DFT results

crystal & space group & theory & remark & ΔE_f [eV atom⁻¹] \\
\hline
AlBNP & P3m1 & PBEsol & doubtful: it includes the strain energy of another functional's geometry & -0.82 \\